First-principles data

[rMS-RPBEl] Ni6SiSb (space group P4/mmm): density of states within about 0.4 eV of the Fermi level = 0.657 states/eV per atom
[r2SCAN+D3(BJ)] InSbSSe2 (space group P3m1), sheet, 3 layers: cleavage energy = 0.38 J/m²